When TaNb [#221] is calculated with DFT (PBE), the density of states within about 0.4 eV of the Fermi level is 1.369 states/eV per atom, the shear modulus (Hill average) is 49.90 GPa, the Young's modulus (Hill average) is 137.3 GPa, the energy of mixing from Nb and Ta in the Im-3m structure is -2.304 meV/atom, the Poisson's ratio (Hill average) is 0.375 and the longitudinal speed of sound in a polycrystal is 4.472 km/s.